Calculated properties

Q: What does LAK on r2SCAN geometries give for an O atom (bonded to 3 Ga at 1.88 to 1.93 Å) in a-In-Ga-O (cation ratio In:Ga = 1:1) (defect-free, quenched sample 7) (remark: such values missed their lab check; a learned potential made the glass)?
A: The C_Q(¹⁷O) is 4.70 MHz.

Q: What does LAK on r2SCAN geometries give for an O atom (bonded to 2 In, 1 Ga and 1 Zn; 3.29 Å from the defect) at an O vacancy with one H 2.3 Å away (charge -1; as H on metal; the missing O was bonded to 2 In and 2 Zn; the metals nearest to the vacant site are Zn at 1.6 Å, In at 1.8 Å, Zn at 1.9 Å, In at 2.3 Å and Ga at 3.4 Å) in amorphous InGaZnO4 (cooled at 270 K/ps) (remark: such values missed their lab check; a learned potential made the glass; it may ionize in a larger cell; metals trap two of the electrons, and in HSE06 such forms are almost never as stable as charge +1)?
A: The C_Q(¹⁷O) is -2.06 MHz.

Q: What does HSE06 on r2SCAN geometries give for an O atom (bonded to 4 In; 3.81 Å from the defect) (the lower in coupling of 2 such) at an O vacancy holding one H (charge -1; as H on metal; the missing O was bonded to 1 In and 2 Ga; nearest metals Ga at 1.6 Å, In at 1.7 Å, Ga at 2.1 Å, In at 3.5 Å and In at 3.6 Å) in a-InGaZnO (In:Ga:Zn = 4:1:1) (remark: such values missed their lab check; a learned potential made the glass; it may ionize in a larger cell; metals trap two of the electrons, and in HSE06 such forms are almost never as stable as charge +1)?
A: The C_Q(¹⁷O) is -1.97 MHz.

Q: What does HSE06 on r2SCAN geometries give for an O atom (bonded to 1 Ga and 3 Zn; 2.69 Å from the defect) at an O vacancy (charge 0; the missing O was bonded to 1 In, 1 Ga and 2 Zn; nearest metals In at 1.7 Å, Zn at 1.9 Å, Zn at 2.2 Å, Ga at 2.6 Å and In at 3.6 Å) in a-InGaZnO (In:Ga:Zn = 3:2:1) (remark: such values missed their lab check; a learned potential made the glass; includes a lasting rearrangement of the glass)?
A: The C_Q(¹⁷O) is -2.84 MHz.

Task: estimate the HSE06 on r2SCAN geometries result for an O atom (bonded to 1 In, 1 Ga and 1 Zn; 3.09 Å from the defect) at interstitial H (charge -1; as H on metal; nearest metals In at 1.7 Å, Ga at 2.5 Å, Ga at 3.1 Å, Ga at 3.1 Å and In at 3.2 Å) in a-InGaZnO (In:Ga:Zn = 1:2:1) (remark: such values missed their lab check; a learned potential made the glass; usually not the lowest form at this charge).
Answer: C_Q(¹⁷O) -4.55 MHz

Q: What does HSE06 on r2SCAN geometries give for an O atom (bonded to 1 In and 3 Zn; 3.50 Å from the defect) at interstitial H (charge +1; as a hydroxyl; nearest metals Zn at 2.4 Å, Zn at 2.5 Å, Zn at 2.7 Å, In at 2.8 Å and Zn at 3.0 Å) in a-In-Zn-O (cation ratio In:Zn = 1:3) (remark: such values missed their lab check; a learned potential made the glass)?
A: The C_Q(¹⁷O) is -1.67 MHz.

Q: What does LAK on r2SCAN geometries give for an O atom (bonded to 2 Ga and 1 Zn at 1.81 to 2.02 Å) in a-Ga-Zn-O (cation ratio Ga:Zn = 5:1) (defect-free, quenched sample 3) (remark: such values missed their lab check; a learned potential made the glass)?
A: The C_Q(¹⁷O) is 3.81 MHz.

Q: What does LAK on r2SCAN geometries give for an O atom (bonded to 2 In and 2 Ga; 2.64 Å from the defect) at an O vacancy holding two H (charge +2; as one H on metal and a hydroxyl; the missing O was bonded to 2 In and 2 Ga; nearest metals Ga at 1.9 Å, Ga at 2.4 Å, In at 2.5 Å, In at 3.0 Å and In at 3.4 Å) in a-InGaZnO (In:Ga:Zn = 2:3:1) (remark: such values missed their lab check; a learned potential made the glass)?
A: The C_Q(¹⁷O) is -2.76 MHz.